Formula	Symmetry	Method	Result
ordered Cs0.25Li0.75Br	Pm-3m	LDA	Hill shear modulus 9.54 GPa; E_VRH 24.96 GPa; max. Γ phonon freq. (computed cell) 198.3 cm⁻¹; isotropic Poisson ratio (VRH) 0.308; polycrystalline P-wave velocity 3.223 km/s; transverse sound velocity vt of the polycrystalline aggregate 1.696 km/s
LiAgP2	C2/m	PET-MAD-S 1.6 (machine-learned potential)	Hill shear modulus 22.22 GPa; E_VRH 55.73 GPa; isotropic Poisson ratio (VRH) 0.254; polycrystalline P-wave velocity 4.204 km/s; transverse sound velocity vt of the polycrystalline aggregate 2.413 km/s; Debye temperature ΘD from the average sound velocity 297.8 K
InB3N4	P-43m	PET-OMat-S (machine-learned potential)	Hill shear modulus 119.6 GPa; E_VRH 310.1 GPa; C11 410.1 GPa; C12 176.0 GPa; C44 121.3 GPa; isotropic Poisson ratio (VRH) 0.297
aluminium niobate (AlNbO4)	F-43m	SevenNet-0+D3(BJ) (machine-learned potential)	Hill shear modulus 17.03 GPa; E_VRH 48.04 GPa; C11 103.6 GPa; C12 82.05 GPa; C44 23.13 GPa; isotropic Poisson ratio (VRH) 0.410
Sn6Si5Ge	Cm	GFN1-xTB (tight binding)	Hill shear modulus 20.36 GPa; E_VRH 54.95 GPa; max. Γ phonon freq. (computed cell) 508.7 cm⁻¹; mixing enthalpy with respect to Imm2 SnGe and Imm2 SnSi -45.21 meV atom⁻¹; isotropic Poisson ratio (VRH) 0.349; Vickers hardness predicted by an empirical model 3.075 GPa
Ni3PdO4	Fmmm	PET-OMAD-S (machine-learned potential)	Hill shear modulus 49.33 GPa; E_VRH 136.1 GPa; max. Γ phonon freq. (computed cell) 648.8 cm⁻¹; mixing enthalpy with respect to P42/mmc PdO and P42/mmc NiO 9.502 meV atom⁻¹; isotropic Poisson ratio (VRH) 0.380; polycrystalline P-wave velocity 6.013 km/s
GeBiSe3	P-31m	rVV10	Hill shear modulus 13.56 GPa; E_VRH 35.19 GPa; C11 69.02 GPa; C12 25.82 GPa; C13 14.82 GPa; C33 33.39 GPa
Ba2Cd2P2O	I4/mmm	MACE-MPA-0 (machine-learned potential)	Hill shear modulus 22.32 GPa; E_VRH 59.51 GPa; C11 92.83 GPa; C12 62.72 GPa; C13 30.20 GPa; C33 104.7 GPa
ordered In0.75Ga0.25As0.5Sb0.5	Pmm2	PBEsol	Hill shear modulus 24.86 GPa; E_VRH 64.04 GPa; isotropic Poisson ratio (VRH) 0.288; Vickers hardness predicted by an empirical model 3.754 GPa; polycrystalline P-wave velocity 3.853 km/s; transverse sound velocity vt of the polycrystalline aggregate 2.103 km/s
Pb5CdS6	C2/m	PET-OMAD-S (machine-learned potential)	Hill shear modulus 23.64 GPa; E_VRH 62.18 GPa; isotropic Poisson ratio (VRH) 0.315; polycrystalline P-wave velocity 3.416 km/s; transverse sound velocity vt of the polycrystalline aggregate 1.774 km/s; Debye temperature ΘD from the average sound velocity 203.0 K
CaAg2GaGe	I4mm	MACE-MPA-0 (machine-learned potential)	Hill shear modulus 19.45 GPa; E_VRH 52.19 GPa; C11 78.01 GPa; C12 34.32 GPa; C13 48.59 GPa; C33 77.82 GPa
Hf2N	R-3m	PET-OMAD-S (machine-learned potential)	Hill shear modulus 68.82 GPa; E_VRH 182.7 GPa; C11 294.4 GPa; C12 116.2 GPa; C13 112.6 GPa; C33 312.2 GPa
HfPtNiCu	Pmmm	SevenNet-0 (machine-learned potential)	Hill shear modulus 52.13 GPa; E_VRH 141.5 GPa; isotropic Poisson ratio (VRH) 0.357; polycrystalline P-wave velocity 4.117 km/s; transverse sound velocity vt of the polycrystalline aggregate 1.939 km/s; Debye temperature ΘD from the average sound velocity 264.4 K
TiNi2As2	P-3m1	PET-OMat-S (machine-learned potential)	Hill shear modulus 40.46 GPa; E_VRH 110.2 GPa; C11 201.8 GPa; C12 94.89 GPa; C13 101.8 GPa; C33 195.2 GPa
Ga7P2AsSb4	R3m	PET-OMAD-S (machine-learned potential)	Hill shear modulus 30.33 GPa; E_VRH 77.20 GPa; C11 101.2 GPa; C12 35.67 GPa; C13 30.60 GPa; C33 113.3 GPa
CuAlSn2O6	R3	rigid-ion Morse (force field)	Hill shear modulus 67.79 GPa; E_VRH 178.7 GPa; C11 310.7 GPa; C12 107.5 GPa; C13 86.21 GPa; C33 293.2 GPa
ordered Co2NiAl0.5In2.5	I4/mmm	PET-OMat-S (machine-learned potential)	Hill shear modulus 39.50 GPa; E_VRH 107.2 GPa; max. Γ phonon freq. (computed cell) 259.5 cm⁻¹; isotropic Poisson ratio (VRH) 0.356; polycrystalline P-wave velocity 4.457 km/s; transverse sound velocity vt of the polycrystalline aggregate 2.105 km/s
Pb2AlTaO6	Fm-3m	SevenNet-0+D3(BJ) (machine-learned potential)	Hill shear modulus 86.45 GPa; E_VRH 224.5 GPa; C11 279.7 GPa; C12 138.7 GPa; C44 99.04 GPa; isotropic Poisson ratio (VRH) 0.298
Be2HF3	C2	SevenNet-l3i5 (machine-learned potential)	Hill shear modulus 17.29 GPa; E_VRH 42.92 GPa; max. Γ phonon freq. (computed cell) 2316 cm⁻¹; mixing enthalpy with respect to I-42d BeH2 and I-42d BeF2 4.285 meV atom⁻¹; isotropic Poisson ratio (VRH) 0.241; polycrystalline P-wave velocity 5.514 km/s
Ag3TaS2Te2	C2	PET-OMat-S (machine-learned potential)	Hill shear modulus 9.84 GPa; E_VRH 27.38 GPa; isotropic Poisson ratio (VRH) 0.391; polycrystalline P-wave velocity 3.002 km/s; transverse sound velocity vt of the polycrystalline aggregate 1.271 km/s; Debye temperature ΘD from the average sound velocity 140.8 K
ordered Cd0.4Zn0.6S0.6Se0.4	Imm2	Stillinger-Weber (force field)	Hill shear modulus 32.62 GPa; E_VRH 84.53 GPa; isotropic Poisson ratio (VRH) 0.296; polycrystalline P-wave velocity 4.793 km/s; transverse sound velocity vt of the polycrystalline aggregate 2.581 km/s; Debye temperature ΘD from the average sound velocity 302.1 K
HfNi4Al3	P4/mmm	PET-OMat-S (machine-learned potential)	Hill shear modulus 57.33 GPa; E_VRH 153.3 GPa; C11 255.3 GPa; C12 72.05 GPa; C13 140.3 GPa; C33 195.6 GPa
KRbZrClI3Br2	P1	PBEsol	Hill shear modulus 4.51 GPa; E_VRH 11.72 GPa; max. Γ phonon freq. (computed cell) 295.4 cm⁻¹; mixing enthalpy with respect to Cm Rb2ZrClI3Br2 and Cm K2ZrClI3Br2 0.197 meV atom⁻¹; isotropic Poisson ratio (VRH) 0.300; polycrystalline P-wave velocity 1.986 km/s
Pt7Sn	Fm-3m	PET-MAD-S 1.6 (machine-learned potential)	Hill shear modulus 47.43 GPa; E_VRH 133.2 GPa; C11 272.2 GPa; C12 213.4 GPa; C44 65.32 GPa; isotropic Poisson ratio (VRH) 0.405
Hf2ZrSe4S2	Cm	PET-MAD-S 1.6 (machine-learned potential)	Hill shear modulus 29.76 GPa; E_VRH 72.89 GPa; max. Γ phonon freq. (computed cell) 351.8 cm⁻¹; mixing enthalpy with respect to Cm Hf2ZrS6 and Cm Hf2ZrSe6 2.740 meV atom⁻¹; isotropic Poisson ratio (VRH) 0.225; polycrystalline P-wave velocity 3.686 km/s
FrK2I2Cl	Cm	PBEsol	Hill shear modulus 5.90 GPa; E_VRH 15.13 GPa; max. Γ phonon freq. (computed cell) 142.2 cm⁻¹; isotropic Poisson ratio (VRH) 0.283; polycrystalline P-wave velocity 2.268 km/s; transverse sound velocity vt of the polycrystalline aggregate 1.247 km/s
ordered In0.25Ga0.75P0.5Sb0.5	C2	PET-OMat-S (machine-learned potential)	Hill shear modulus 33.17 GPa; E_VRH 82.57 GPa; max. Γ phonon freq. (computed cell) 329.2 cm⁻¹; mixing enthalpy with respect to I-42d In2PSb and I-42d Ga2PSb 8.741 meV atom⁻¹; isotropic Poisson ratio (VRH) 0.245; Vickers hardness predicted by an empirical model 5.009 GPa
YHfPt4Ge2	P-6m2	PET-OMat-S (machine-learned potential)	Hill shear modulus 51.96 GPa; E_VRH 140.3 GPa; C11 239.0 GPa; C12 164.8 GPa; C13 95.18 GPa; C33 224.9 GPa
ordered YSb0.5As0.5	P4/mmm	PET-OMAD-S (machine-learned potential)	Hill shear modulus 40.89 GPa; E_VRH 104.1 GPa; max. Γ phonon freq. (computed cell) 202.7 cm⁻¹; mixing enthalpy with respect to Fm-3m YSb and Fm-3m YAs 53.95 meV atom⁻¹; isotropic Poisson ratio (VRH) 0.273; polycrystalline P-wave velocity 4.701 km/s
LaAu5	F-43m	PET-MAD-S 1.6 (machine-learned potential)	Hill shear modulus 17.09 GPa; E_VRH 48.79 GPa; C11 122.4 GPa; C12 105.7 GPa; C44 27.50 GPa; isotropic Poisson ratio (VRH) 0.427
CaZr2Pt2	I4/mmm	PET-OMat-S (machine-learned potential)	Hill shear modulus 33.10 GPa; E_VRH 89.68 GPa; C11 153.2 GPa; C12 77.25 GPa; C13 80.22 GPa; C33 143.7 GPa
RbYLuF7	Amm2	PBEsol	Hill shear modulus 25.92 GPa; E_VRH 68.27 GPa; isotropic Poisson ratio (VRH) 0.317; polycrystalline P-wave velocity 4.485 km/s; transverse sound velocity vt of the polycrystalline aggregate 2.322 km/s